DFT results

| Formula | Case | Functional | Lowest eigenvalue of the elastic dipole tensor in charge state +1, with the Fermi level at the VBM (positive for lattice expansion) [eV] | Second-largest principal value of the elastic dipole tensor P_ij at q = +1 with the Fermi level at the valence band edge (positive sign for expansion) [eV] | Largest elastic dipole eigenvalue at charge +1, Fermi energy at the valence-band maximum (positive if the lattice expands) [eV] |
|---|---|---|---|---|---|
| diamond (carbon) | C_i–B_C center, energetically preferred configuration in each charge state | DD-r2SCAN | 17.2 | 27.6 | 51.9 |